C on Si's site near the interface of nitrided SiO2 on the polar faces of 4H-SiC, 1.9 Å into the amorphous SiO2 from interface 2, the C face, (000-1), of 4H-SiC against nitrided SiO2, at a site bonded to 4 O; HISS (remark: one site in one model; includes a wider rearrangement of the stack; its rebonding leaves an atom further out short of a bond; involves a charge that breaks a bond of the interface's own; not converged with the cell's size; the same calculation in HSE06 missed its lab check); E<sub>t</sub> − E<sub>v</sub> (0/-1), 4H-SiC 2.24 eV; E<sub>t</sub> − E<sub>v</sub> (-1/-2), 4H-SiC 2.66 eV